{"compound": "In2Ga2Al3N7", "space_group": "Cm", "system": "Al-site Mg (site 3 of 3), substituted fraction x = 1/6", "method": "r2SCAN", "cell length a [angstrom]": 23.24, "b [angstrom]": 3.235, "c-axis lattice parameter [angstrom]": 4.641, "⟨d⟩ from the doped site to its 4 NNs [angstrom]": 2.077, "relative variation of the volume per atom [%]": 1.642}
{"compound": "trinickel aluminide (Ni3Al)", "space_group": "P6_3/mmc", "method": "r2SCAN", "cell length a [angstrom]": 5.010, "c-axis lattice parameter [angstrom]": 4.040}
{"compound": "Ba2SbTe5", "space_group": "I4mm", "system": "Sb-site As, substituted fraction x = 1/4", "method": "r2SCAN", "cell length a [angstrom]": 8.302, "c-axis lattice parameter [angstrom]": 8.823, "⟨d⟩ from the doped site to its 5 NNs [angstrom]": 2.882, "relative variation of the volume per atom [%]": -1.175}
{"compound": "ZnP2O4H4", "space_group": "Pmma", "method": "r2SCAN+D3(BJ)", "cell length a [angstrom]": 6.388, "b [angstrom]": 5.355, "c-axis lattice parameter [angstrom]": 7.228}
{"compound": "CoNi3Cu3", "space_group": "R3m", "system": "Cu-site Ag (next to 9 Cu and 3 Ni), Ag doping level: 8.33%", "method": "r2SCAN", "cell length a [angstrom]": 2.499, "c-axis lattice parameter [angstrom]": 43.37, "⟨d⟩ from the doped site to its 12 NNs [angstrom]": 2.555, "relative variation of the volume per atom [%]": 2.116}
{"compound": "niobium hemicarbide (Nb2C)", "space_group": "P-3m1", "method": "r2SCAN", "cell length a [angstrom]": 3.133, "c-axis lattice parameter [angstrom]": 4.981, "observed": "a = 3.122, c = 4.964 Å (Mo2C type)"}
{"compound": "Pb2TaRuO6", "space_group": "R-3", "system": "Pb-site Tl, substituted fraction x = 1/6", "method": "r2SCAN", "cell length a [angstrom]": 5.668, "c-axis lattice parameter [angstrom]": 13.81, "⟨d⟩ from the doped site to its 12 NNs [angstrom]": 2.874, "relative variation of the volume per atom [%]": 0.046}
{"compound": "CdSbP", "space_group": "C2", "system": "Sb-site Te, substituted fraction x = 1/8", "method": "r2SCAN", "cell length a [angstrom]": 4.868, "b [angstrom]": 11.51, "c-axis lattice parameter [angstrom]": 6.257, "⟨d⟩ from the doped site to its 4 NNs [angstrom]": 2.896, "relative variation of the volume per atom [%]": 0.754}
{"compound": "ZrGaAl", "space_group": "Pnma", "method": "r2SCAN", "cell length a [angstrom]": 6.648, "b [angstrom]": 4.020, "c-axis lattice parameter [angstrom]": 7.908}
{"compound": "CaB2GeO6", "space_group": "R-3", "system": "Ge-site Ga, substituted fraction x = 1/4", "method": "r2SCAN", "cell length a [angstrom]": 4.722, "c-axis lattice parameter [angstrom]": 15.72, "⟨d⟩ from the doped site to its 6 NNs [angstrom]": 1.967, "relative variation of the volume per atom [%]": 1.117}
{"compound": "YSc4Pd5", "space_group": "P4/mmm", "method": "r2SCAN", "cell length a [angstrom]": 3.350, "c-axis lattice parameter [angstrom]": 16.53, "mass per unit volume [g/cm3]": 7.165, "mean nearest-neighbour distance [angstrom]": 2.849, "minimum distance between any two atoms [angstrom]": 2.804}
{"compound": "YSc5AlN7", "space_group": "Cm", "method": "r2SCAN", "cell length a [angstrom]": 13.92, "b [angstrom]": 3.187, "c-axis lattice parameter [angstrom]": 7.820}